With r²SCAN, we obtain for V2C [Pbcn] a B0 of 260 GPa.
With r²SCAN, we obtain for hexagonal YRh6Si4 [P-6m2] a B0 of 220 GPa.
Calculations on orthorhombic BaLaSi2 [Cmcm] with r²SCAN yield a B0 of 43 GPa.
With r²SCAN, we obtain for γ-titanium aluminide [P4/mmm] a B0 of 114 GPa. Experimentally, TiAl (γ, P4/mmm) has a bulk modulus of 111 GPa.
With r²SCAN, we obtain for NiCuAl [Cmcm] a B0 of 170 GPa.
With r²SCAN, we obtain for hexagonal NaBeSb [P63/mmc] a B0 of 37 GPa.
With r2SCAN+rVV10, we obtain for smithsonite (zinc carbonate) a B0 of 142 GPa. As measured, it has a bulk modulus of 124 GPa.
Calculations on trigonal CaMg5Sb4 [P-3m1] with r²SCAN yield a B0 of 45 GPa.
With r²SCAN, we obtain for ZrZn2Sn [P4/mmm] a B0 of 103 GPa.
Calculations on Sr2Cr3As2O2 [I4/mmm] with r²SCAN yield a B0 of 76 GPa.
Calculations on tetragonal V5Se4 [I4/m] with PBEsol yield a B0 of 128 GPa.
Calculations on monoclinic sodium selenite (Na2SeO3) [P21/c] with r2SCAN+rVV10 yield a B0 of 41 GPa.